Simulation summary

Within HSE12s, CSe2 in Pbcn, no. 60 is found to have a computed min. direct gap of 3.068 eV and a directionally averaged hole effective mass (harmonic mean) of 0.925 m_0.

Within r2SCAN+rVV10, Fe7Ni in Pmmm (-2.25% biaxial strain in the (001) plane) is found to have a density of states N(E) averaged over approximately EF ± 0.2 eV of 0.513 states/eV per atom, a spin polarization near the Fermi level of -49.18 % and a largest atomic spin magnetic moment of 3.006 μB.

H2CdF4 in C2/m, no. 12 (2.5 GPa) was studied in DFT-LDA, where its V/N equals 9.0 Å3/atom.

Sr2CuO2I in R-3m, no. 166 ((0001)-plane biaxial strain: -2.4%) was studied in DFT (r2SCAN), where its strain energy equals 9.643 meV per atom and its ⟨σ∥⟩ (tension positive) equals -2.621 GPa.

Within HSEsol, Mn2IrRh2PtAl2 in P-4m2, no. 115 (33% unlike-species pairs, P-4m2 ordering) is found to have a computed VBM–CBM gap of 0.00 eV.

MoZn4Cd2 in I4/mmm was studied in MACE-MPA-0 (machine-learned potential), where its elastic stiffness c44 equals 68.55 GPa, its Poisson's ratio (Voigt–Reuss–Hill average) equals 0.295, its polycrystalline P-wave velocity equals 4.885 km/s, its polycrystalline transverse sound velocity equals 2.635 km/s and its θD from the mean sound velocity equals 333.5 K.

Ca5Au4Tl in P4/mmm was studied in SevenNet-0 (machine-learned potential), where its elastic stiffness c44 equals 15.49 GPa, its Poisson's ratio (Voigt–Reuss–Hill average) equals 0.353, its polycrystalline P-wave velocity equals 2.856 km/s, its polycrystalline transverse sound velocity equals 1.360 km/s and its θD from the mean sound velocity equals 155.2 K.

Within DFT (PBEsol), ordered Cd0.25Hg0.75S0.25Te0.75 in Amm2, no. 38 is found to have a lowest zone-centre optic mode frequency (negative when imaginary) of 18.90 cm^-1.

Within DFT (r2SCAN), WAgCoCu in F-43m (remark: doubtful) is found to have a V/N of 14.0 Å3/atom.

IrPdNi4Ge4Si2 in I4mm, no. 107 ((100)-plane biaxial strain: +1.6%) was studied in MACE-MPA-0 (machine-learned potential), where its V/N equals 14.2 Å3/atom.

Hf5Bi4 in I4/m, no. 87 ((001)-plane biaxial strain: -1.6%) was studied in MACE-MPA-0 (machine-learned potential), where its strain energy equals 3.709 meV per atom and its ⟨σ∥⟩ (tension positive) equals -1.418 GPa.

Ba2Ag2Pd2Sb3 in I-4m2, no. 119 was studied in DFT (r2SCAN), where its computed VBM–CBM gap equals 0.00 eV.

Within DFT (r2SCAN), MoCo5Al2 in R-3m, no. 166 (remark: doubtful) is found to have a crystal density of 7.674 g/cc, a mean NN distance of 2.459 angstrom, an a-axis length of 4.084 angstrom, a unit cell dimension c of 19.98 angstrom and a mean distance between the molybdenum site and the 8 closest atoms of 2.526 angstrom.

Within PBEsol+DMFT, ordered Zr0.5Ti3.5AuAg in I4mm, no. 107 ((001)-plane biaxial strain: +2.25%) is found to have a highest long-lived on-site d-electron moment in the paramagnetic (PM) phase of 0.095 μB, a max. instantaneous d moment of 1.679 μB and an effective mass enhancement of 1.138.

Within PET-OMAD-S (machine-learned potential), LiCd3Ta2Pd18 in I4mm, no. 107 is found to have a bulk modulus of 169 GPa.

Within HSEsol, Cu5Au5Sn2 in P2 is found to have a computed VBM–CBM gap of 0.00 eV.